First-principles data

Within r2SCAN+rVV10, cubic MgS (100) grown on cubic Si (110), fit 4 is found to have an interfacial work of separation of 0.623 J m⁻², a closest atomic contact across the interface of 2.29 angstrom and an interface dipole Δ of -2.48 eV.
Within r2SCAN+rVV10, cubic ThSe (100) grown on orthorhombic SnS (100) (remark: this method failed a lab check: work of separation) is found to have an interfacial work of separation of 0.584 J m⁻².
Within r2SCAN+rVV10, hexagonal Ta3AlC2 (0001) grown on orthorhombic PtSi (100) is found to have an interfacial work of separation of 4.30 J m⁻², a closest atomic contact across the interface of 2.44 angstrom and a junction contact potential of -0.0189 eV.
P21/m Nb2Se3(10-1) on Fm-3m Cu(110) was studied in r2SCAN+rVV10, where its interfacial work of separation equals 1.41 J m⁻², its closest atomic contact across the interface equals 2.34 angstrom and its junction contact potential equals 0.258 eV.
cubic LaTe (100) grown on tetragonal MgF2 (100) was studied in r2SCAN+rVV10 (remark: this method failed a lab check: work of separation), where its interfacial work of separation equals 0.677 J m⁻².
Within r2SCAN+rVV10, cubic TmAu (111) grown on cubic SrS (100) (remark: this method failed a lab check: work of separation) is found to have an interfacial work of separation of 1.10 J m⁻².
Within r2SCAN+rVV10, cubic PdAs2 (100) grown on tetragonal BaO2 (001) (remark: this method failed a lab check: work of separation) is found to have an interfacial work of separation of 0.467 J m⁻².
cubic PbSe (110) grown on cubic La2Zr2O7 (110) was studied in r2SCAN+rVV10, where its interfacial work of separation equals 0.450 J m⁻², its closest atomic contact across the interface equals 2.29 angstrom and its interface dipole Δ equals 0.611 eV.
Within r2SCAN+rVV10, tetragonal Sn (100) grown on monoclinic Nb2Se3 (10-1), fit 2 is found to have an interfacial work of separation of 0.511 J m⁻², a closest atomic contact across the interface of 2.98 angstrom and a junction contact potential of -0.694 eV.
orthorhombic NbB (111) grown on rhombohedral InSe (0001) was studied in r2SCAN+rVV10 (remark: this method failed a lab check: work of separation), where its interfacial work of separation equals 0.983 J m⁻².
Cr(110) on TiO2(001) (anatase structure) was studied in r2SCAN+rVV10 (remark: this method failed a lab check: a work of adhesion's change between two substrates), where its interfacial work of separation equals 2.20 J m⁻², its work of adhesion (capped at twice the metal surface energy) equals 2.20 J m⁻² and its contact angle (CA) equals 107 degrees.
cubic Ir (100) grown on tetragonal HfSiO4 (101) was studied in r2SCAN+rVV10 (remark: this method failed a lab check: work of separation), where its interfacial work of separation equals 1.61 J m⁻².